Computed values

PBEsol predicts that TaW4Mo5(101) (P4/mmm) (6.2 Å slab) (remark: doubtful) has an electronic density of states near the Fermi level (within about 0.2 eV) of 0.964 states/eV per atom.
PBEsol predicts that Hf2Fe3Sn(10-10) (P6_3/mmc) (13.1 Å slab) (remark: doubtful) has an electronic density of states near the Fermi level (within about 0.2 eV) of 0.712 states/eV per atom and a spin polarization near the Fermi level of -17.08 %.
rMS-RPBEl gives Mg4ScRh5(110) (P4/mmm) (6.6 Å slab) an electronic density of states near the Fermi level (within about 0.2 eV) of 0.778 states/eV per atom.
HSE06 predicts that ScPdSi(001) (Pnma) (11.2 Å slab) has an electronic density of states near the Fermi level (within about 0.2 eV) of 0.528 states/eV per atom.
WC gives V4NiGa (Cmmm) an electronic density of states near the Fermi level (within about 0.2 eV) of 0.731 states/eV per atom.
LDA predicts that the (110) surface of YB6 (Pm-3m) (14.4 Å film) has an electronic density of states near the Fermi level (within about 0.2 eV) of 0.193 states/eV per atom.
HSE06 predicts that CuP4(010) (P2_1/c) (4.8 Å slab) has an electronic density of states near the Fermi level (within about 0.2 eV) of 0.293 states/eV per atom.
HSE06 gives the (010) surface of Zr6C2O (Pnnm) (8.5 Å film) an electronic density of states near the Fermi level (within about 0.2 eV) of 0.664 states/eV per atom.
r2SCAN predicts that Ti5Zn4Al (P4/mmm) has an electronic density of states near the Fermi level (within about 0.2 eV) of 0.477 states/eV per atom and a spin polarization near the Fermi level of 15.24 %.
r²SCAN+D3(BJ) gives ScAgCuIn(110) (F-43m) (13.8 Å slab) an electronic density of states near the Fermi level (within about 0.2 eV) of 0.491 states/eV per atom.
v2-sregTM gives ZrCoPt2 (I4/mmm) an electronic density of states near the Fermi level (within about 0.2 eV) of 0.453 states/eV per atom, a mean Fermi speed of 4.398 10⁵ m/s, a spin polarization near the Fermi level of -15.37 % and a largest atomic spin magnetic moment of 1.707 μ_B.
mBEEF gives a nanosheet of NbW2S5Te (Cm) (1 monolayer) an electronic density of states near the Fermi level (within about 0.2 eV) of 0.347 states/eV per atom.
r²SCAN+SOC gives CaY8(110) (I4/mmm) (22.6 Å slab) an electronic density of states near the Fermi level (within about 0.2 eV) of 1.963 states/eV per atom.
PBEsol gives the (11-20) surface of Hf3ZrC2N2 (R3m) (4.8 Å film) an electronic density of states near the Fermi level (within about 0.2 eV) of 0.390 states/eV per atom.
HSE06 predicts that MnGaSi(101) (I4/mmm) (8.7 Å slab) has an electronic density of states near the Fermi level (within about 0.2 eV) of 0.190 states/eV per atom, a spin polarization near the Fermi level of -46.09 % and a largest atomic spin magnetic moment of 4.064 μ_B.
LDA gives RuZnO4(001) (P2/c) (10.0 Å slab) an electronic density of states near the Fermi level (within about 0.2 eV) of 0.584 states/eV per atom.